DFT results

We ran ωB97M-V//ωB97X-D3(BJ) on gaseous RhMe (name: methylrhodium) (remark: a ground state's spin is unsure) and found that its Rh 5s share of the orbital emptied by vertical ionization is 37 %, its C 2p share of the orbital emptied by vertical ionization is 32 %, its Rh 4d share of the orbital emptied by vertical ionization is 26 % and its root-mean-square radius of the orbital emptied by vertical ionization is 1.6 Å.